Crystal; Theory; Remark; Thermochemical threshold energy at 0 K [eV]
gas-phase dissociative ionization e⁻ + GeH(OMe) → Ge(OMe)⁺ + H + 2 e⁻; B2GP-PLYP-D3(BJ)//ωB97X-D3(BJ); not checked against measurements; 9.23